## In₆TeS₂Se₃ (Cm), ultrathin sheet, layer count 2
r2SCAN+D3(BJ) results
harmonic mean of the directional hole effective masses: 4.591 m₀

## Hf4MoPd (P4/mmm)
rMS-RPBEl results
remark: doubtful: it includes the strain energy of another functional's geometry
E_form: -0.24 eV atom⁻¹

## SnGaMg₆ (P4/mmm)
DFT (r2SCAN) results
cell parameter a: 4.398 Å
lattice parameter c: 8.732 Å

## CrMoC₂ (P3̄m1), point defect Vac_Cr⁰ (site 2 of 2), relative to the pure elements, supercell of 32 atoms
DFT (r2SCAN) results
ΔE_f: 4.25 eV

## HfNi4Al3 (P4/mmm)
PBEsol+DMFT results
largest persistent d-electron local moment in the paramagnet: 0.051 Bohr magnetons
largest equal-time local magnetic moment of any d shell: 0.983 Bohr magnetons

## Hf₃Si, film, in (100) orientation,, around 11 angstroms thick, outermost hafnium swapped out for zirconium
hybrid DFT (HSE06) results
vacuum work function: 3.60 eV

## CdMg₂S₂Se (010) (Cmc2₁), thickness t = 3.6 Å
DFT (r2SCAN) results
computed minimum vertical band gap: 3.517 eV

## CoNi2Se4 (C2/m), (001) surface, 10.6 Å film
r2SCAN+SOC results
mean density of states in a window of roughly ±0.2 eV centred on E_F: 0.737 states/eV per atom

## Ti₂Hf₃C₅ (Immm)
DFT (r2SCAN) results
cell parameter a: 3.204 Å
unit-cell edge length b: 4.531 Å
lattice parameter c: 16.00 Å

## PtTaS₂Se₂ (P3m1), point defect Nb_Ta, substituted fraction x = 1/4
DFT (r2SCAN) results
remark: doubtful: it includes the strain energy of another functional's geometry
energy of substitution: -0.13 eV

## Hf₅S₄Se₄Te₂ (Cm), point defect Sb_Se (site 3 of 4), substituted fraction x = 1/8
PET-MAD-S 1.6+D3(BJ) (machine-learned potential) results
energy of substitution: 2.69 eV

## In₃Te (Pnma)
DFT (LDA) results
remark: doubtful: it includes the strain energy of another functional's geometry
E_form: -0.11 eV atom⁻¹

## PtPdCs₄Te₄ (C2/m)
PET-OMAD-S (machine-learned potential) results
bulk elastic modulus: 22 GPa

## GaIn₃PAs₃ (P1)
WC results
remark: doubtful: the k-points may have missed a band edge, or a crossing of bands
computed ε(lowest unoccupied) − ε(highest occupied): 0.032 eV

## Mg2ZrO4 (C2/m), neutral Mg vacancy, 42-atom cell, from the pure elements
DFT-PBEsol results
ΔE_f: 8.52 eV

## IrB3 (P63/mmc), (11-20) surface, 5.8 Å film
DFT (r2SCAN) results
mean NN distance: 1.800 Å
film thickness t from the outermost nuclear positions: 4.461 Å
shortest interatomic distance: 1.621 Å

## LaCoC (P42/mmc), neutral C-on-Co antisite, 24-atom cell
DFT-PBEsol results
mean density of states in a window of roughly ±0.4 eV centred on E_F: 0.602 states/eV per atom
spin polarization around the Fermi energy: -11.11 %
cell spin magnetic moment: 0.477 Bohr magnetons
maximum local spin moment: 0.640 Bohr magnetons

## Cu₆PdNiRu₂Co₄ (Amm2)
MACE-MPA-0 (machine-learned potential) results
VRH shear modulus G: 73.61 GPa
E_VRH: 191.1 GPa
Γ-point frequency of the computational cell's topmost phonon branch: 225.9 cm-1
ΔH_mix relative to Co₂RuNiCu₃ (I4mm) and Co₂RuPdCu₃ (I4mm): 1.144 meV per atom
Voigt-Reuss-Hill Poisson ratio ν_VRH: 0.298
longitudinal wave velocity of the polycrystalline aggregate: 5.176 km/s

## Ag₂F₅ (110) (C2/c), thickness t = 9.6 Å
HSEsol results
remark: doubtful: it includes the strain energy of another functional's geometry
surface energy per unit area: -0.14 J m-2

## PtTiNb2S8 (P3m1), Hf substituting for Nb (site 2 of 2), 1 in 8
HSE06+D3(BJ) results
mean density of states in a window of roughly ±0.4 eV centred on E_F: 0.243 states/eV per atom

## Ir₃Si (I4/mcm), point defect Zn_Si, substituted fraction x = 1/8
HSE03 results
mean density of states in a window of roughly ±0.4 eV centred on E_F: 0.465 states/eV per atom

## copper germanium telluride (Cu₂GeTe₃) (Cm)
optPBE-vdW results
mean density of states in a window of roughly ±0.4 eV centred on E_F: 0.240 states/eV per atom

## YSc3Sb3Te (Amm2)
SG4 results
computed band gap: 0.00 eV

## Zn₂NiY₃ (P2/m)
HISS results
computed band gap: 0.00 eV

## ZnCdSeTe (I2₁2₁2₁), point defect Zn_Cd⁰ (site 2 of 2), 32 atoms/cell
DD-r2SCANH results
computed maximum gap around the Fermi energy: 1.802 eV
computed ε(lowest unoccupied) − ε(highest occupied): 1.802 eV

## Al₃Ga₇ (110) (C2/m), thickness t = 11.5 Å
DFT (r2SCAN) results
vacuum work function: 4.32 eV

## Pt5S3Se5Te2 (P3m1), As substituting for S (site 3 of 3), 1 in 9
rVV10 results
mean density of states in a window of roughly ±0.4 eV centred on E_F: 0.303 states/eV per atom

## AgAu₂Sr₅ (Fmmm), point defect In_Au (site 2 of 2), substituted fraction x = 1/8
DFT-PBEsol results
mean density of states in a window of roughly ±0.4 eV centred on E_F: 0.721 states/eV per atom

## AuLa₂P₂O (110) (C2/m), thickness t = 8.0 Å
r2SCAN+D3(BJ) results
electron affinity: 2.54 eV

## Y4CN (Imma), (110) surface, 7.5 Å film
hybrid DFT (HSE06) results
remark: doubtful: it includes the strain energy of another functional's geometry
surface energy per unit area: 0.94 J m-2

## CsVS2 (C2/c), (100) surface, 10.2 Å film
MS1 results
vacuum work function: 3.01 eV

## beryllium diphosphide (BeP₂) (C2/c)
PET-OMAD-S (machine-learned potential) results
E_form: -0.34 eV atom⁻¹